Computed values

With r2SCAN meta-GGA, we obtain for a (010)-oriented surface of ZnInGaO$_4$ (IGZO) [No. 63] (terminated by half a plane of In$_2$O$_4$ over ZnGa) a specific surface energy of 1.30 J/m2.
Calculations on La$_6$P$_2$SbTe$_3$(001) [No. 12] (terminated by half a plane of Sb over La) with r2SCAN+rVV10 yield a specific surface energy of 1.16 J/m2.